Computed values

bare Co(0001), surface Co atom (bonded to 9 Co, and to Cl and Mo of the adsorbate; 0.2 Å above the adsorbate-free surface's top heavy atom) beside the adsorbed product of the step MoO2Cl2 → MoOCl2* + O*, coverage 1.19 per nm² by r2SCAN ΔSCF on r2SCAN+rVV10 geometries (remark: its lab check passed, but had no case like this; its calibration, in a metal, may not carry over; the product may have lower forms; about the mean of a spin-split line) → core-level Co 2p3/2 binding energy (from the Fermi level, calibrated to one measured line) 778.32 eV
homogeneous gas reaction in which RhCl(CO) oxidatively adds N2H4 to afford Rh(NH2)2Cl(CO) by r2SCAN-D4//ωB97X-D3(BJ) (remark: the same calculation in ωB97M-V missed its lab check on transition metals' reaction enthalpies) → reaction enthalpy at 298 K -232.2 kJ/mol
amorphous InGaO_x (In/Ga = 1/5), H atom (no metal; nearest O at 2.12 and 2.59 Å) with the most spin in its sphere at interstitial H (charge 0; as unbonded H; nearest metals Ga at 2.2 Å, Ga at 2.9 Å, Ga at 3.0 Å, Ga at 3.1 Å and Ga at 3.1 Å) by LAK on r2SCAN geometries (remark: a learned potential made the glass; this form is never the stable one in HSE06) → net s spin on the atom (in its PAW sphere) 0.327 electrons
RhH(PF3)4 adsorbed on the Rh(111) surface precovered with 5.1 × 10^14 P atoms/cm², 1.57 nm² cell by RPBE//rev-vdW-DF2 (remark: the same calculation in rev-vdW-DF2 missed its lab check on clean surfaces; it binds differently on the clean surface) → change in adsorption energy from the clean surface (positive if weaker) -1.11 eV